First-principles data

Within r2SCAN on r2SCAN+rVV10 geometries, a surface Si atom (bonded to Si and Ge, and to O of the adsorbate; 0.6 Å below the adsorbate-free surface's top heavy atom) beside reacted O3 (split into 3 × O (on Si)) on bare Si0.5Ge0.5(100), with buckled dimers (p(2×2)) (coverage 0.82 per nm²) (remark: one random arrangement of the alloy; other products may be lower) is found to have a ground-state Bader charge of Si of 0.83 e.
Within r2SCAN on r2SCAN+rVV10 geometries, a Si atom (in C6H18ClGaSbSi2; bonded to 3 C and Sb; one of 2 alike) of the adsorbed product of the step O-GaCl2* + Sb(SiMe3)3 → O-GaCl(Sb(SiMe3)2)* + SiMe3Cl (earlier: GaCl3 monomer binds at O-H and loses Cl as HCl) on α-cristobalite SiO2(101) with 4.9 single silanols per nm² (coverage 0.61 per nm²) (remark: the product may have lower forms; less sure, as electrons probably drifted into a level that the hole pulls down) is found to have a Bader charge on core-ionised Si, counting the hole's positive charge of 1.26 e and a Bader electron gain ΔN of the adsorbate in response to core ionization (overestimates the transferred charge) of 0.09.
Within r2SCAN on r2SCAN+rVV10 geometries, a surface Si atom (bonded to 3 N; 0.2 Å below the adsorbate-free surface's top heavy atom) beside reacted BCl3 (split into BCl2 (on N) and Cl (on Si)) on clean (10-10) surface of β-Si3N4 (0.76 nm⁻² coverage) (remark: other products may be lower) is found to have a ground-state Bader charge of Si of 2.97 e and a Bader charge on core-ionised Si, counting the hole's positive charge of 2.81 e.
A surface Si atom (bonded to 3 Si, and to V of the adsorbate; 0.1 Å below the adsorbate-free surface's top heavy atom) beside the adsorbed product of the step Si-H* + VOCl3 → Si-VOCl2* + HCl on H-terminated Si(100)-(2×1) (one H per dimer atom) (0.85 nm⁻² coverage) was studied in r2SCAN on r2SCAN+rVV10 geometries (remark: the product may have lower forms), where its ground-state Bader charge of Si equals -0.15 e and its Bader charge on core-ionised Si, counting the hole's positive charge equals -1.28 e.
Within DFT (r2SCAN), a pair made of a N substitutional on O and antisite Si on the Hf sublattice in hafnon (HfSiO4) (in the q = +3 charge state) is found to have a Bader atomic charge at a single Si site (distance to defect centre: 3.8 Å) of 3.17 e, a Bader atomic charge at a single O site (distance to defect centre: 3.8 Å) of -1.51 e and a Bader atomic charge at a single O site (distance to defect centre: 5.4 Å) of -1.60 e.